Crystal & System & Method & Remark & Binding energy to the surface (negative if bound) [eV] \\
\hline
phenol adsorbed on amorphous SiO2 with 4.1 OH per nm² & non-dissociative adsorption, θ = 0.69 nm⁻² & HSE06-D3//r2SCAN+rVV10 & the same calculation in r2SCAN+rVV10 missed its lab check; one small patch, and a learned potential made the glass; the surface is metastable, as it has a lower form & -1.21 \\
hexafluoroacetylacetone (enol) adsorbed on Si(100)-(2×1), with one Cl on each dimer atom & non-dissociative adsorption, θ = 0.85 nm⁻² & ωB97M-V//r2SCAN+rVV10 & not checked against measurements & -0.44 \\
H$_2$(ads) on a-HfO$_2$, OH site density 6.7 /nm² & non-dissociative adsorption, θ = 0.84 nm⁻² & RPBE-D3//r2SCAN+rVV10 & not checked against measurements; one small patch, and a learned potential made the glass & -0.13 \\
NH$_3$ adsorption complex on hydroxylated α-Al$_2$O$_3$(1$\bar{1}$02) (4.1 terminal OH/nm², 4.1 bridging OH/nm²) & non-dissociative adsorption, θ = 0.82 nm⁻² & rev-vdW-DF2//r2SCAN+rVV10 & not checked against measurements & -1.79 \\